DFT results

InNbC2 (P6_3mc), +2.4% equibiaxial strain in (11-20), other strain components zero by PBEsol -> theoretical band gap 0.49 eV
La7Rh3 (P6_3mc) by HSE03 -> theoretical band gap 0.00 eV [expt.: band gap = 0 eV (D10_2, a metal, no gap)]
molybdenum diselenide, two-dimensional crystal by HSE06@PBE -> theoretical band gap 1.92 eV
AuGa4 (Ccce) by r²SCAN -> theoretical band gap 0.00 eV
B3SbP4 (P-4m2) by HSE06 -> theoretical band gap 0.00 eV
Al3GaP4 (P-43m), +1.6% equibiaxial strain in (111), other strain components zero by GW (G₀W₀@PBEsol) -> theoretical band gap 2.16 eV
InAlSb2 (R3m) by GW (G₀W₀@PBE) -> theoretical band gap 0.79 eV
CoPd3Ni2 (Amm2) by TPSS -> theoretical band gap 0.00 eV